r2SCAN gives MoRu$_2$Zn (space group Fm$\bar{3}$m, cubic) an unscreened Drude plasma frequency ħω_p of 3.10 eV, a lowest plasmon energy of 11.63 eV, a solar absorptance α$_s$ (opaque) of 37 %, a visible light transmittance of a 10 nm film of 6 % and an absorptive part ε$_2$ of the interband dielectric function averaged from 800 to 2500 nm of 26. r2SCAN predicts that In$_4$MgPt$_2$ (space group R$\bar{3}$m, rhombohedral) has an average Mg Bader charge of 1.49 e, an average Pt Bader charge of -1.59 e and an average In Bader charge of 0.42 e. r2SCAN gives Ba$_3$O$_6$U (space group P2$_1$/c, monoclinic) a number of electrons in occupied 5p states per Ba atom of 5.9, a VBM-referenced center of mass of the occupied Ba 5p partial DOS of -10.71 eV, a number of electrons in occupied 6d states per U atom of 1.8, a VBM-referenced center of mass of the occupied U 6d partial DOS of -2.67 eV, a number of electrons in occupied 5f states per U atom of 2.5 and a VBM-referenced center of mass of the occupied U 5f partial DOS of -1.52 eV. r²SCAN+rVV10 predicts that Cs3RbCl4 (space group Cmmm) has an energy separation between the two highest valence bands of 0.00 eV. r²SCAN + spin-orbit coupling gives FrMg4Sb3 (space group P4/mmm) a spin-orbit splitting energy Δ$_0$ of the valence band of 0.67 eV, a valence-band spin splitting Δ$_v$ of 0.00 meV, a spin-splitting parameter α of the valence band of 0.00 eV Å, a CB spin splitting of 0.00 meV and a conduction-band spin-splitting coefficient α of 0.00 eV Å. r²SCAN+U gives CrNbVO6 (space group P42nm) a ⟨V$_{Bader}$⟩(Cr) of 7.6 Å³, a ⟨V$_{Bader}$⟩(Nb) of 8.9 Å³, a ⟨V$_{Bader}$⟩(V) of 6.9 Å³ and a ⟨V$_{Bader}$⟩(O) of 11.8 Å³. r2SCAN predicts that La2Hf2O5Se2 (space group I4/mmm) has a compression modulus of 113 GPa. r2SCAN predicts that Li2NpHfO6 (space group P21/c) has a shortest Li–O distance of 1.97 Å, a shortest Np–O distance of 2.05 Å and a shortest Hf–O distance of 2.08 Å. r²SCAN+rVV10 predicts that C$_{10}$H$_{14}$MgN$_4$O$_8$ (space group P$\bar{1}$, triclinic) has an average Mg Bader charge of 1.76 e, an average C Bader charge of 0.57 e, an average O Bader charge of -1.29 e, an average N Bader charge of -0.74 e and an average H Bader charge of 0.42 e. r2SCAN gives NiPRh (space group P4/nmm, tetragonal) a resistivity–mean free path product along the worst axis of 34.8 ×10⁻¹⁶ Ω m². r2SCAN predicts that Ag$_5$Br$_2$S$_4$Sb (space group Amm2, orthorhombic) has an n-type DOS effective mass of 0.23 m₀, a conduction band effective density of states N$_c$ at room temperature of 2.9e+18 per cm³, an energy separation between the two lowest conduction bands of 1.81 eV, a m$_h$ of 2.1 m₀, a density-of-states mass m$_d$* for holes of 4.9 m₀ and an effective density of states in the valence band at room temperature of 2.7e+20 per cm³. r2SCAN predicts that Zr3Zn3C (space group Fd-3m) has a R at λ = 450 nm of 42 %, a R at λ = 550 nm of 49 %, a R at λ = 633 nm of 52 % and a R at λ = 650 nm of 52 %. r2SCAN gives Ni$_9$Sb$_2$Zr (space group P4/mmm, tetragonal) a real permittivity ε′ at 633 nm of -8.0 and an imaginary part of the dielectric constant at a wavelength of 633 nm of 22. r²SCAN+rVV10 predicts that F$_7$PbU (space group P$\bar{1}$, triclinic) has a calculated band gap of 2.04 eV. r²SCAN+U gives CaCu$_3$Mn$_2$O$_{12}$Ru$_2$ (space group C2/m, monoclinic) a volume per atom of 10.1 A^3/atom. r2SCAN gives Al$_4$Au$_3$Ca$_2$Si (space group P$\bar{4}$m2, tetragonal) a Ca 3d partial density of states at the Fermi level per eV per Ca atom of 0.40, an Au 5d partial density of states at the Fermi level per eV per Au atom of 0.090, an Al 3p partial density of states at the Fermi level per eV per Al atom of 0.44 and a Si 3p partial density of states at the Fermi level per eV per Si atom of 0.26.